DFT results

crystal; space group; case; functional; remark; result
TaVW4; P4/mmm, #123; (110) facet, 8.9-Å-thick slab; r²SCAN+SOC; -; workfunction 4.8 eV
Ni2ZnAl2; P4/mbm; neutral Al-on-Ni antisite, 30-atom cell, from the pure elements; GGA-PBEsol; -; formation energy E_f 1.9 eV
S4Te2VZr2; Cm, #8; free-standing 2D crystal, layer count 2; HSE06+D3(BJ); doubtful; workfunction 6.0 eV
AlGa2P3; Cm, #8; neutral P vacancy (site 3 of 6), 36-site supercell, all Δμ = 0 relative to the elemental phases; HSE; doubtful: it includes the strain energy of another functional's geometry; formation energy E_f 4.1 eV
FeNb2; I4/mmm, #139; (100) facet, 6.2-Å-thick slab; PET-OMat-S (machine-learned potential); -; specific surface energy 2.4 J/m²
Rh3V; Pm-3m, #221; -; N12; -; average DOS within approximately ±0.4 eV of the Fermi level 0.829 states/eV per atom
Sc4InBiN2; P-6m2; -; PET-MAD-S 1.6 (machine-learned potential); -; "Voigt–Reuss–Hill shear modulus 72.05 GPa; E_VRH 173.5 GPa; elastic stiffness constant C11 200.4 GPa; elastic stiffness constant C12 55.47 GPa; elastic stiffness constant C13 43.45 GPa; elastic stiffness constant C33 194.0 GPa"
C2NTi6; P42/mnm, #136; (101) facet, 8.7-Å-thick slab; MS-PBEl; -; workfunction 3.2 eV
CrIr; Pmma, #51; (100) facet, 12.5-Å-thick slab; HSE; -; average DOS within approximately ±0.2 eV of the Fermi level 0.566 states/eV per atom
Nb2Te; C2/m, #12; (110) facet, 10.2-Å-thick slab; HISS; -; average DOS within approximately ±0.2 eV of the Fermi level 0.314 states/eV per atom
AsS4Sc; I-4, #82; -; r²SCAN+D3(BJ)-ATM; -; average volume per atom 25 Å^3/atom
Fe2PtAl3; P4/mmm; -; MACE-MPA-0 (machine-learned potential); -; heat of formation -0.6 eV per atom